Simulation summary

Task: estimate the harmonic transition-state theory on rev-vdW-DF2 result for the splitting of surface-bound SiH4 into adsorbed SiH3 and one hydrogen adatom on the silicon-terminated (112) face of tetragonal WSi2 precovered with 18.5 tungsten atoms per square nanometer (lateral cell area: 1.24 nm²) (remark: this method missed its lab check on clean surfaces' barriers; an adsorbed state may be short-lived; the surface itself rearranges; the layer rearranges into a higher form than its reference, and a lower one may exist; the layer is metastable; only an estimate, as no saddle converged).
Answer: log10 of the backward rate constant in s⁻¹ (300 °C, per site at unit coverages) 0.3